{"compound": "La3Si2O7Cl3", "space_group": "P2_1, monoclinic", "method": "HSE", "calculated electronic band gap [eV]": 6.5}
{"compound": "In2Cr3O8", "space_group": "C2/m, monoclinic", "method": "r²SCAN+U", "bulk modulus B [GPa]": 185}
{"compound": "MgZr3Pd4", "space_group": "I4/mmm", "method": "r²SCAN", "Pd NQCC (absolute value) [MHz]": 18.4, "highest-frequency Pd NQR line [MHz]": 5.03}
{"compound": "La3Ru", "space_group": "Pnma, orthorhombic", "method": "r²SCAN", "unscreened Drude plasma energy [eV]": 1.82, "lowest bare plasma energy over all polarisations [eV]": 1.76, "lowest bulk plasmon energy [eV]": 10.11, "−Re(ε)/Im(ε) at a wavelength of 633 nm": 0.18, "solar absorptance αs (opaque) [%]": 39, "light transmittance τv of a 10 nm layer [%]": 22}
{"compound": "La3CoAl", "space_group": "C2/m, monoclinic", "method": "r²SCAN", "ρλ along the worst axis [×10⁻¹⁶ Ω m²]": 40.9}
{"compound": "SrAg2SiSe2S2", "space_group": "C2, monoclinic", "method": "r²SCAN", "principal component of the electric field gradient at the silicon site [×10²¹ V/m²]": 1.04, "electric field gradient asymmetry η at the silicon nucleus": 0.49, "principal component of the electric field gradient at the selenium site [×10²¹ V/m²]": 22.2, "electric field gradient asymmetry η at the selenium nucleus": 0.72, "principal component of the electric field gradient at the sulfur site [×10²¹ V/m²]": 9.57, "electric field gradient asymmetry η at the sulfur nucleus": 0.66}
{"compound": "La8Sb3PTe4", "space_group": "R-3m", "method": "r²SCAN+rVV10", "unscreened Drude plasma energy [eV]": 3.21, "lowest bare plasma energy over all polarisations [eV]": 3.07, "lowest bulk plasmon energy [eV]": 1.27, "optical transparency window width ΔE above the plasmon [eV]": 0.00, "solar absorptance αs (opaque) [%]": 63, "light transmittance τv of a 10 nm layer [%]": 53}
{"compound": "CaFe2O4 (calcium ferrite)", "space_group": "Fd-3m, cubic", "method": "HSE", "largest absolute integrated magnetization in any Fe atomic sphere [Bohr magnetons]": 4.07, "experimental value": "CaFe2O4 (Pnma): ordered moment 4 μB (for Fe, 4.2 K)"}
{"compound": "α-zirconium tetrafluoride", "method": "HSE", "calculated electronic band gap [eV]": 7.4}
{"compound": "CaMg2Pt2", "space_group": "I4/mmm, tetragonal", "method": "r²SCAN", "mean ε2 over 800–2500 nm (interband only, no Drude term)": 17}
{"compound": "Sr2InTaO6", "space_group": "I4/m, tetragonal", "method": "r²SCAN", "hole effective mass mh* in the (001) plane [m_0]": 3.7, "effective hole mass along the crystallographic c axis [m_0]": 1.8}
{"compound": "MnSiO3 (manganese metasilicate)", "space_group": "Pbcn, orthorhombic", "method": "r²SCAN+U", "magnetic moment [μ_B/atom]": 0.0}
{"compound": "NpPt3", "space_group": "P63/mmc", "method": "r²SCAN", "ρλ along the worst axis [×10⁻¹⁶ Ω m²]": 69.9, "degree of transport spin polarisation [%]": -11}
{"compound": "La2Ni4PdGe3", "space_group": "P-4m2", "method": "r²SCAN", "unscreened Drude plasma energy [eV]": 3.93, "lowest bare plasma energy over all polarisations [eV]": 2.38, "lowest bulk plasmon energy [eV]": 14.31, "−Re(ε)/Im(ε) at a wavelength of 633 nm": 0.25, "solar absorptance αs (opaque) [%]": 43, "light transmittance τv of a 10 nm layer [%]": 31}
{"compound": "CrIrTe", "space_group": "Cmcm", "method": "r²SCAN+rVV10", "average volume per atom [Å^3/atom]": 21}
{"compound": "Bi2Cu2ScO4S2", "space_group": "I4/mmm", "method": "r²SCAN+rVV10", "ε2 at 0.5 eV excluding the intraband (Drude) term": 11, "ε2 at 0.75 eV excluding the intraband (Drude) term": 1.0, "ε2 at 1 eV excluding the intraband (Drude) term": 0.33, "ε2 at 1.25 eV excluding the intraband (Drude) term": 0.76, "ε2 at 1.5 eV excluding the intraband (Drude) term": 2.8, "ε2 at 2 eV excluding the intraband (Drude) term": 0.82}
{"compound": "C2H5NaO6P2Zn", "space_group": "P2_1/c, monoclinic", "method": "r²SCAN + SOC", "r²SCAN energy gap with spin-orbit interaction [eV]": 5.46}
{"compound": "IrPtGe", "space_group": "F-43m", "method": "r²SCAN", "real part of the dielectric constant at a wavelength of 633 nm": -5.0, "imaginary permittivity ε″ at 633 nm": 20}
{"compound": "TiP3TeO12", "space_group": "R3c, rhombohedral", "method": "HSE", "calculated electronic band gap [eV]": 0.0}
{"compound": "PbTi3O7", "space_group": "P21/m", "method": "r²SCAN", "elastic constant C44 [GPa]": 69.7, "elastic constant C55 [GPa]": 69.3, "elastic constant C66 [GPa]": 85.1, "elastic constant C15 [GPa]": 2.4, "elastic constant C25 [GPa]": -19.9, "elastic constant C35 [GPa]": 10.9}
{"compound": "Ca2MgAu3Ge4", "space_group": "P-4m2, tetragonal", "method": "r²SCAN", "volume-normalised absorption cross-section of a small spherical particle in water over 400–700 nm [μm²/μm³]": 19, "volume-normalised absorption cross-section of a small spherical particle in water over 700–1350 nm [μm²/μm³]": 7.2}
{"compound": "KFeAs", "space_group": "P4/nmm, tetragonal", "method": "r²SCAN+rVV10", "DOS effective mass md* of the conduction band [m_0]": 1.3, "effective density of states at the conduction band edge at room temperature [cm^-3]": 3.6e+19, "energy separation to the next conduction band of the same spin [eV]": 0.14, "hole effective mass [m_0]": 1.6, "density of states effective mass of holes [m_0]": 3.7, "NV (300 K) [cm^-3]": 1.8e+20}
{"compound": "V3Ge", "space_group": "P4/mmm, tetragonal", "method": "r²SCAN", "real part of the dielectric constant at a wavelength of 633 nm": 2.6, "imaginary permittivity ε″ at 633 nm": 32}
{"compound": "Y5BSe4", "space_group": "I4/m, tetragonal", "method": "r²SCAN", "ε2 at 3 eV excluding the intraband (Drude) term": 5.1, "ε2 at 5 eV excluding the intraband (Drude) term": 7.2}